## monoclinic NbBiAlLiO<sub>6</sub> (Pm, no. 6)
WC results
remark: doubtful
mean electron mass: 1.47 electron masses

## rhombohedral VLiF<sub>3</sub> (R-3, no. 148), (0001) in-plane biaxial strain of -1%
PBEsol results
remark: doubtful
mean electron mass: 4.84 electron masses

## monoclinic NbLuO<sub>4</sub> (P2<sub>1</sub>, no. 4)
r2SCAN results
mean electron mass: 1.82 electron masses

## trigonal GaYN<sub>2</sub> (P3m1, no. 156)
r2SCAN results
mean electron mass: 0.20 electron masses

## Cd2InAl3O8 (Cm), +4.5% biaxial strain in the (001) plane, other dimensions held
PBE results
mean electron mass: 0.22 electron masses

## tetragonal TiZrPb<sub>2</sub>O<sub>6</sub> (P4mm, no. 99), (100) in-plane biaxial strain of -1%
rev-vdW-DF2 results
remark: doubtful
mean electron mass: 0.47 electron masses

## monoclinic In<sub>3</sub>Sc<sub>4</sub>N<sub>7</sub> (C2/m, no. 12), uniaxially strained by -1% along [010]
optB88-vdW results
mean electron mass: 0.92 electron masses

## orthorhombic Sr<sub>3</sub>P<sub>4</sub> (Fdd2, no. 43)
r²SCAN+rVV10 results
mean electron mass: 0.75 electron masses

## trigonal AlIn<sub>5</sub>P<sub>5</sub>As (P3m1, no. 156), uniaxially strained by +2.4% along [1-100]
PBEsol results
mean electron mass: 0.05 electron masses

## orthorhombic SnTiPb<sub>2</sub>O<sub>6</sub> (Amm2, no. 38)
MS2 results
mean electron mass: 0.38 electron masses

## orthorhombic AlTlPAs (Pmm2, no. 25)
r2SCAN results
mean electron mass: 0.05 electron masses

## orthorhombic ZnMg<sub>3</sub>S<sub>3</sub>Se (Pmm2, no. 25), -3% (001) biaxial strain, out-of-plane dimension fixed
GLLB-SC results
mean electron mass: 0.28 electron masses

## monoclinic GaInN<sub>2</sub> (Cm, no. 8)
GLLB-SC results
mean electron mass: 0.10 electron masses

## InGa2Al3N6 (Cm)
PBE+D3 results
mean electron mass: 0.23 electron masses

## Hg2Zn3S4Se (Imm2)
PBE results
mean electron mass: 0.06 electron masses

## GeO2 (Fddd)
PBEsol results
mean electron mass: 0.40 electron masses